DFT results

monoclinic Zr3Cu2Ga4 (C2/m, No. 12) by r²SCAN (remark: metallic, and in good metals electrons carry most of the heat) → K/G 1.72, longitudinal speed of sound 5.50 km/s, shear-wave speed cs 3.15 km/s, mean sound velocity vm 3.50 km/s, TD 407 K, minimum phonon thermal conductivity 1.0 W/(m·K)
monoclinic La3CoC4 (C2/m, No. 12) by r²SCAN (remark: metallic, and in good metals electrons carry most of the heat) → K/G 2.93, longitudinal speed of sound 4.76 km/s, shear-wave speed cs 2.30 km/s, mean sound velocity vm 2.59 km/s, TD 300 K, minimum phonon thermal conductivity 0.79 W/(m·K)
monoclinic Zn7Al3 (C2/m, No. 12) by r²SCAN (remark: metallic, and in good metals electrons carry most of the heat) → K/G 4.52, longitudinal speed of sound 4.37 km/s, shear-wave speed cs 1.81 km/s, mean sound velocity vm 2.04 km/s, TD 247 K, minimum phonon thermal conductivity 0.73 W/(m·K)
triclinic VP2S6 (P1, No. 1) by r2SCAN+rVV10 → K/G 1.48, longitudinal speed of sound 4.28 km/s, shear-wave speed cs 2.55 km/s, mean sound velocity vm 2.82 km/s, TD 304 K, minimum phonon thermal conductivity 0.68 W/(m·K)
cubic HfZrNiRh (F-43m, No. 216) by r²SCAN (remark: metallic, and in good metals electrons carry most of the heat) → K/G 4.47, longitudinal speed of sound 4.49 km/s, shear-wave speed cs 1.86 km/s, mean sound velocity vm 2.11 km/s, TD 245 K, minimum phonon thermal conductivity 0.70 W/(m·K)
tetragonal ordered Mg0.5Zn0.5SnAs2 (I-4, No. 82) by r2SCAN+rVV10 → K/G 2.05, longitudinal speed of sound 4.44 km/s, shear-wave speed cs 2.42 km/s, mean sound velocity vm 2.70 km/s, TD 270 K, minimum phonon thermal conductivity 0.59 W/(m·K)
orthorhombic Mg6IrCu5 (Cmmm, No. 65) by r²SCAN (remark: metallic, and in good metals electrons carry most of the heat) → K/G 2.50, longitudinal speed of sound 4.70 km/s, shear-wave speed cs 2.40 km/s, mean sound velocity vm 2.69 km/s, TD 324 K, minimum phonon thermal conductivity 0.87 W/(m·K)
cubic TiFeRhGa (F-43m, No. 216) by r²SCAN → K/G 1.61, longitudinal speed of sound 6.20 km/s, shear-wave speed cs 3.61 km/s, mean sound velocity vm 4.01 km/s, TD 506 K, minimum phonon thermal conductivity 1.3 W/(m·K)